Calculated properties

DFT (r2SCAN) run on amorphous In-Zn-O with In:Zn = 1:3, Zn atom (bonded to 4 O; 2.74 Å from the defect) at interstitial H (charge +1; as a hydroxyl; nearest metals Zn at 2.1 Å, Zn at 2.4 Å, In at 2.6 Å, In at 2.7 Å and Zn at 2.7 Å) (remark: such values missed their lab check; a learned potential made the glass; includes a lasting rearrangement of the glass) finished: nuclear quadrupole coupling constant C_Q of ⁶⁷Zn = 24.5 MHz, ηQ = 0.67